When the strontium copper oxide SrCu2O4 (I41/amd) is calculated with HSE06 hybrid DFT, the computed Eg is 2.78 eV.
When the (150) surface of WNiB2 (Cmcm) is calculated with r2SCAN meta-GGA, the vacuum work function is 4.85 eV.
When the Ti-Zn-Al compound TiZn2Al (P4/mmm) is calculated with r2SCAN meta-GGA, the total magnetic moment per atom is 0.00 μ_B/atom.
When InSe (indium monoselenide) (C2/m) is calculated with r2SCAN+rVV10, the computed Eg is 1.03 eV. In the lab, InSe (phase not stated) shows a band gap of 1.2 eV (approximate).
When lead-tin yellow type I (Pb2SnO4) (P42/mbc) is calculated with the Bethe-Salpeter equation (on r2SCAN's bands), the lowest singlet exciton binding energy from the Bethe–Salpeter equation is 0.215 eV and the splitting between the lowest singlet and the first non-dark singlet is 0.000 meV.
We ran r2SCAN meta-GGA on w-boron nitride (P63mc) (remark: or more) and found that its minimum energy separation to the next conduction band for states near the CBM is 5.00 eV and its vertical energy gap from the conduction band edge to the next band up is 5.00 eV.
We ran HSE06 hybrid DFT on Bi2CdGeS6 (Pmn21) and found that its computed Eg is 2.62 eV.
When spinel MgV2O4 is calculated with r2SCAN meta-GGA, the calculated density is 4.27 g cm⁻³, the energy above the convex hull of competing phases is -20 meV/atom and the cohesive energy per atom is 5.97 eV atom⁻¹. Experiment gives MgV2O4 (Fd-3m) a density of 4.246 g/cm³ (spinel, X-ray density).
When the (10-12) surface of Sc-Os-Al compound Sc2Os3Al (P63/mmc) is calculated with r2SCAN meta-GGA, the vacuum work function is 3.86 eV.
When BeF2 (beryllium fluoride) (Cmcm) is calculated with r2SCAN meta-GGA, the calculated density is 2.53 g cm⁻³, the energy above the convex hull of competing phases is 45 meV/atom and the cohesive energy per atom is 5.31 eV atom⁻¹. In the lab, BeF2 (amorphous, glass) shows a density of 1.99 g/cm³. In the lab, BeF2 (phase not stated) shows a cohesive energy of 359.4 kcal/mol, or 5.195 eV per atom (experimental atomization energy per formula unit).
When the (102) surface of Ta-Pt compound TaPt2 (Pnma) is calculated with r2SCAN meta-GGA, the E_surf is 2.38 J m-2.
When Sr7CrTa4V4O24 (P1) is calculated with r2SCAN+U, the volume is 12.3 Å3/atom.